First-principles data

According to ωB97M-V/SMD//B3LYP-D4, the fifth transition state in the aqueous cleavage of the Si-N bond of Si(NH2)2F-NHSiH3 (a cluster model of silicon nitride) by HF (6 further explicit waters, etchant at 1 mol/L, associative path; at this point: H transfer) has a WBI of the Si–N bond to the leaving group of 0.52, an intrinsic atomic orbital (IAO) charge on the Si center of 1.85 e and an intrinsic atomic orbital (IAO) charge of the departing nitrogen of -1.01 e.
At the ωB97M-V/SMD//B3LYP-D4 level, intermediate 1 for Si-N cleavage of Si(NH2)3-NHSiH3 (Si3N4 cluster model) by H2SO4 in aqueous solution (3 further explicit waters, etchant at 1 mol/L, its parts already together, associative path; at this point: adduct) shows a WBI of the Si–N bond to the leaving group of 0.80, an intrinsic atomic orbital (IAO) charge on the Si center of 1.74 e, an intrinsic atomic orbital (IAO) charge of the departing nitrogen of -1.20 e and a Wiberg bond index of the newly formed Si–O bond of 0.40.